First-principles data

With r2SCAN+rVV10, we obtain for C$_{6}$H$_{4}$Cu$_{2}$N$_{4}$S$_{2}$ (P2$_{1}$/c) an energy separation ΔE to the next valence band of 0.00 eV.